| compound | symmetry | system | method | result |
|---|---|---|---|---|
| Mg1.75Ni0.25GeO4 | Fd-3m | statistically disordered mixed crystal | r2SCAN+U | mean magnitude of ms(Ni) inside atomic spheres 1.69 Bohr magnetons |
| Cu0.25Mg0.75O | Fm-3m | statistically disordered mixed crystal | DFT-r2SCAN | mean magnitude of ms(O) inside atomic spheres 0.05 Bohr magnetons |
| Mn0.25Mg0.75Se | P63mc | statistically disordered mixed crystal | r2SCAN+rVV10 | mean magnitude of ms(Mn) inside atomic spheres 4.30 Bohr magnetons |
| Ir0.25Ge0.75O2 | P42/mnm | statistically disordered mixed crystal | DFT-r2SCAN | mean magnitude of ms(Ir) inside atomic spheres 0.35 Bohr magnetons |
| Ir0.5Ge0.5O2 | P42/mnm | statistically disordered mixed crystal | DFT-r2SCAN | mean magnitude of ms(Ir) inside atomic spheres 0.18 Bohr magnetons |
| Hf0.75Cr0.25O2 | P21/c | random alloy | DFT-r2SCAN | mean magnitude of ms(Cr) inside atomic spheres 1.70 Bohr magnetons |
| Mn0.75V1.25O5 | Pmmn | statistically disordered mixed crystal | r2SCAN+rVV10 | mean magnitude of ms(Mn) inside atomic spheres 1.48 Bohr magnetons |